{"formula": "Nb2NiAs", "sg": "P21/m", "xc": "HISS", "density of states within about 0.2 eV of the Fermi level [states/eV per atom]": 0.393}
{"formula": "Mo₂IrGe₂", "sg": "P4/mbm, tetragonal", "case": "on the lattice of Ti2IrGe2", "xc": "MS0", "density of states within about 0.2 eV of the Fermi level [states/eV per atom]": 0.933}
{"formula": "PrNi₅", "sg": "P6/mmm, hexagonal", "case": "+1.6% biaxial strain in the (0001) plane", "xc": "MGGAC", "remark": "doubtful: the cells may differ in a second way, such as a distortion that only some of them made, so their differences needn't come from the stated change", "density of states within about 0.2 eV of the Fermi level [states/eV per atom]": 0.692}
{"formula": "Pt₃Hg₅", "sg": "Cmmm, orthorhombic", "xc": "DFT (LDA)", "density of states within about 0.2 eV of the Fermi level [states/eV per atom]": 0.294}
{"formula": "Sc4Co2NiZn", "sg": "R-3m", "xc": "DFT-PBEsol", "density of states within about 0.2 eV of the Fermi level [states/eV per atom]": 0.695, "shear modulus (Hill average) [GPa]": 47.73, "Young's modulus (Hill average) [GPa]": 125.8, "elastic constant C11 [GPa]": 178.8, "elastic constant C12 [GPa]": 86.46, "elastic constant C13 [GPa]": 81.60}
{"formula": "CoGaAl", "sg": "P42/mmc", "case": "+3% uniaxial strain along [001]", "xc": "DFT-r2SCAN", "density of states within about 0.2 eV of the Fermi level [states/eV per atom]": 0.483, "energy relative to the unstrained cell [meV/atom]": 11.35, "uniaxial stress, positive in tension [GPa]": 8.125}
{"formula": "LaCuO3", "sg": "R-3c", "case": "-0.5% biaxial strain in the (0001) plane", "xc": "DFT-PBEsol", "density of states within about 0.2 eV of the Fermi level [states/eV per atom]": 0.267, "energy relative to the unstrained cell [meV/atom]": 0.626}
{"formula": "BaPt₂P", "sg": "I4₁/amd, tetragonal", "case": "+4.5% biaxial strain in the (110) plane", "xc": "DFT-HSE06", "density of states within about 0.2 eV of the Fermi level [states/eV per atom]": 0.199, "energy relative to the unstrained cell [meV/atom]": 34.81, "mean in-plane stress, positive in tension [GPa]": 4.813}